HSE06 hybrid DFT gives an O vacancy with one H 2.1 Å away (charge 0; as H on metal; the missing O was bonded to 3 Ga; the metals nearest to the vacant site are Ga at 1.7 Å, Ga at 2.2 Å, Ga at 2.4 Å, Ga at 3.2 Å and Ga at 3.4 Å) in amorphous indium-gallium oxide (1:5 In:Ga) (remark: not checked against measurements; a learned potential made the glass) an energy relative to the mean of the two neighbouring charge states (positive if this form is never stable) of 0.56 eV.

HSE06 hybrid DFT predicts that an O vacancy holding one H (charge 0; as H on metal; the missing O was bonded to 4 Zn; nearest metals Zn at 2.0 Å, Zn at 2.0 Å, Zn at 2.1 Å, Zn at 2.3 Å and Zn at 3.5 Å) in amorphous gallium-zinc oxide (1:5 Ga:Zn) (remark: not checked against measurements; a learned potential made the glass; it may ionize in a larger cell) has an energy relative to the mean of the two neighbouring charge states (positive if this form is never stable) of 0.55 eV.